Calculated properties

Task: estimate the r2SCAN+U result for GaF3 (space group R-3c) (no spin).
Answer: formation energy -2.92 eV per atom
As measured, GaF3 (R-3c) has a formation enthalpy of -1163 kJ/mol (298 K).

Q: What does r2SCAN+rVV10 give for orthorhombic SrBiO2Br (space group Cmmm)?
A: The formation energy is -2.16 eV per atom.

Q: What does hybrid DFT (HSE06) give for monoclinic Pb2BeF6 (space group C2/c)?
A: The formation energy is -2.75 eV per atom.

Task: estimate the r2SCANh result for orthorhombic V2O3F (space group Amm2).
Answer: formation energy -2.92 eV per atom